Calculated properties

compound & space group & case & method & remark & result \\
\hline
Ba$_2$GeO$_4$ & I4/mmm, no. 139 & constrained to the Ba$_2$SnO$_4$ lattice & sX-LDA & - & calculated direct gap E$_g$,dir 3.658 eV \\
rock-salt MgSe & - & +4.5% biaxial strain in (110), no Poisson relaxation & LDA & - & elastic strain energy 36.50 meV atom⁻¹; average of the two in-plane principal stresses (tension taken as positive) 6.228 GPa \\
MnAlH6 & R-3 & - & GGA-PBEsol & - & theoretical density 2.623 g/cm³; average nearest-neighbor distance ⟨d$_{NN}$⟩ 1.645 Å; unit cell dimension a 4.121 Å; unit-cell parameter c 11.36 Å; mean distance d$_{avg}$ of the 6 nearest atoms from the Mn site 1.630 Å \\
Ge$_9$Si$_5$ & R3m, no. 160 & - & GGA-PBEsol & - & stiffness matrix element C13 32.34 GPa; stiffness matrix element C33 166.1 GPa; stiffness matrix element C44 49.11 GPa; Poisson's ratio (Hill) 0.213; empirically estimated Vickers hardness 8.272 GPa; longitudinal sound velocity v$_l$ (polycrystalline) 5.883 km/s \\
ScCuIn & P63/mmc & - & SevenNet-l3i5 (machine-learned potential) & - & Hill shear modulus 26.28 GPa; Young's modulus (Voigt–Reuss–Hill average) 71.23 GPa; Poisson's ratio (Hill) 0.355; longitudinal sound velocity v$_l$ (polycrystalline) 4.220 km/s; v$_t$ (polycrystal) 1.999 km/s; Debye temperature Θ$_D$ from the average sound velocity 251.8 K \\
AuInNiSn & P3m1, no. 156 & ε$_{biax}$ = +1.5% in the (11$\bar{2}$0) plane & r²SCAN & - & bulk resistivity at room temperature 9.8 μΩ·cm \\
HgO$_6$Zn$_5$ & C2/m, no. 12 & - & r²SCAN & without LO-TO splitting & highest Γ-point phonon frequency 523 cm^-1 \\
Al$_2$BNP$_2$ & Cm, no. 8 & - & r²SCAN & - & average first-shell bond length around the Al site 1.956 Å \\